Computed values

- W impurity at the bcc-Mo Σ19(116)[11̄0] STGB, solute replacing Mo at 3.7 Å from the GB plane, coverage of 1 atom per 0.61 nm²: r2SCAN (remark: this method missed its lab check) E_seg vs. substitutional solute in bulk Mo (E_seg < 0: segregation favored) 0.02 eV